In the lab, MnSe2 (P-3m1) shows a saturation moment per atom of 1.3 μB (monolayer, film, approximate, MBE-grown on GaSe-seeded GaAs). When MnSe2 (Pa-3) is calculated with HSE06, the net magnetic moment μ is 0.34 μB/atom. We ran rev-vdW-DF2 on MoVS4 (P-6m2, no. 187) and found that its net magnetic moment μ is 0.12 μB/atom.